Computed values

TlCrTe2 (#227) | HSE06 | calculated energy band gap: 0.00 eV
SrCu3O3 (#1) | r2SCAN | calculated energy band gap: 0.18 eV
CrV7Si3BO16 (R3m) | HSE06 | calculated energy band gap: 1.52 eV
CsAsO3 (#57) | r2SCAN | calculated energy band gap: 3.93 eV